Within r2SCAN+rVV10, Ag2CdSnTe3S (space group Cm) is found to have an electron effective mass m_e* at 17° from a of 0.080 m₀, an electron effective mass along b of 0.097 m₀ and an electron effective mass along a direction 17° from the reciprocal axis c* of 0.10 m₀.

Within r2SCAN meta-GGA, SrLaTa2O3N3 (space group P1) is found to have an electron effective mass m_e* at 20° to [110] of 0.35 m₀, an electron effective mass m_e* at 20° to [1−10] of 0.52 m₀ and an out-of-plane (⊥ ab) electron effective mass m* of 10 m₀.

Within r2SCAN+rVV10, K2AgCdCl5 (space group Cmc21) is found to have a m_e* along a of 0.39 m₀, an electron effective mass along b of 0.45 m₀ and an electron effective mass m_e* along the c direction of 0.49 m₀.

Within r2SCAN+rVV10, HgAl2Te3S (space group P1) is found to have an electron effective mass m_e* at 13° to [110] of 0.19 m₀, an electron effective mass m_e* at 16° to [1−10] of 0.22 m₀ and an electron effective mass along a direction 11° from the reciprocal axis c* of 0.34 m₀.

Within r2SCAN+U, MgNiSiO4 olivine is found to have an electron effective mass along b of 3.1 m₀ and a m_e* along a of 25 m₀.

Rb2U3O8(TeO3)2 (space group P-1) was studied in r2SCAN meta-GGA, where its electron effective mass m_e* at 2° from a equals 15 m₀.

ScInVCl6 (space group P-31c) was studied in r2SCAN+U+rVV10, where its m_e* (∥ ab) equals 6.1 m₀ and its electron effective mass m_e* along the c direction equals 3.7 m₀.

Mg14ZnFeO16 (space group Pmmm) was studied in r2SCAN+U, where its electron effective mass along b equals 0.40 m₀, its m_e* along a equals 0.41 m₀ and its electron effective mass m_e* along the c direction equals 0.43 m₀.

Within r2SCAN meta-GGA, Li6TeS2 (space group I4/mmm) is found to have a m_e* (∥ ab) of 0.43 m₀ and an electron effective mass m_e* along the c direction of 0.41 m₀.

Within r2SCAN meta-GGA, BaAgCrSe3 (space group P21/m) is found to have an electron effective mass along b of 1.1 m₀, an electron effective mass m_e* along the c direction of 2.5 m₀ and an electron effective mass m* parallel to the reciprocal axis a* of 26 m₀.

Within r2SCAN meta-GGA, Sr2ThZrN4 (space group P2/m) is found to have an electron effective mass m_e* at 6° from a of 0.30 m₀, an electron effective mass along a direction 6° from the reciprocal axis c* of 0.38 m₀ and an electron effective mass along b of 0.44 m₀.

Within r2SCAN+rVV10, Sb3AsS6 (space group Pmc21) is found to have a m_e* along a of 0.20 m₀, an electron effective mass along b of 0.94 m₀ and an electron effective mass m_e* along the c direction of 2.0 m₀.

SrB4Se7 (space group Pmn21) was studied in r2SCAN meta-GGA, where its m_e* along a equals 0.37 m₀, its electron effective mass m_e* along the c direction equals 0.72 m₀ and its electron effective mass along b equals 1.6 m₀.

Within r2SCAN meta-GGA, K3ScNp2O9 (space group P-3m1) is found to have a m_e* (∥ ab) of 3.6 m₀ and an electron effective mass m_e* along the c direction of 12 m₀.

Within r2SCAN+rVV10, MgAtBr (space group C2/m) is found to have a CB effective mass m_e* at 5° from the a* direction of 0.25 m₀ and a conduction-band effective mass normal to that direction of 0.22 m₀.

Within r2SCAN+rVV10, C14H13N3O2S (space group P-1) is found to have an electron effective mass m_e* at 14° to [110] of 12 m₀ and an electron effective mass m_e* at 16° to [1−10] of 20 m₀.